1. orthorhombic InAsO4 (indium orthoarsenate) (Cmcm): GGA-PBEsol hole conductivity effective mass (directional harmonic mean) 1.667 mₑ, G_H 39.91 GPa, Young's modulus (Voigt–Reuss–Hill average) 101.9 GPa, Hill-averaged Poisson ratio 0.277, polycrystalline P-wave velocity 4.932 km s⁻¹
2. trigonal LuAl2Si2 (P-3m1), +1.6% (0001) biaxial strain, out-of-plane dimension fixed: LDA mean density of states in a window of roughly ±0.2 eV centred on E_F 0.300 states/eV per atom
3. monoclinic Cs4AuCuAs2 (C2/m), +1.5% uniaxial deformation along [100], cell otherwise fixed: GGA-PBEsol calculated direct band gap 0.912 eV
4. trigonal CsTl2I3 (P-3m1), with the lattice vectors of CsK2I3: HSE06 calculated direct band gap 3.480 eV